Calculated properties

evGW0@r²SCAN gives InGaAl₂N₄ (space group I4̄2m) (+1.2% biaxial strain in the (001) plane) a theoretical bandgap of 3.33 eV.
HSE06 gives Y₂ScAg₃O₆ (space group C2/m) a theoretical bandgap of 3.72 eV.
HLE17 gives HfSnO₄ (space group Cmmm) (+1% biaxial strain in the (001) plane, other dimensions held) a theoretical bandgap of 2.64 eV.
HISS predicts that ScMn₂Si₂ (space group I4/mmm) has a theoretical bandgap of 0.00 eV.